Compound & Symmetry & Theory & Mean distance from Ti to its 8 nearest neighbours [Å] \\
\hline
Rh2CoNiTiAl3 & Amm2 & DFT (PBEsol) & 2.554 \\